Calculated properties

tetragonal Hf4Mn in I4/m | HSE06 (remark: doubtful: it includes the strain energy of another functional's geometry) | enthalpy of formation: 0.24 eV atom⁻¹
trigonal Tl5In3Te4 in P3m1 | r2SCAN | enthalpy of formation: -0.32 eV atom⁻¹
orthorhombic Y3GeC in Cmcm | HSE06 (remark: doubtful: it includes the strain energy of another functional's geometry) | enthalpy of formation: -0.67 eV atom⁻¹
tetragonal Rb4GaI5 in I4 | PET-OMat-S (machine-learned potential) | enthalpy of formation: -1.37 eV atom⁻¹